DFT results

formula & case & functional & remark & stable charge state at the VBM of Al$_{0.25}$Ga$_{0.75}$N [e] & stable charge state for the Fermi level at the Al$_{0.25}$Ga$_{0.75}$N conduction band minimum [e] \\
\hline
Ga dangling bond (backed by three N) with the Ga replaced by Si, near the interface of Si$_{3}$N$_{4}$ on the polar faces of Al$_{0.25}$Ga$_{0.75}$N & 0.6 Å into the Al0.25Ga0.75N from interface 1, the metal face, (0001), of Al0.25Ga0.75N against Si3N4 & r2SCAN & one site in one model; shallow levels aren't counted; the defect moves or rebonds away from this site & 2 & 0.00 \\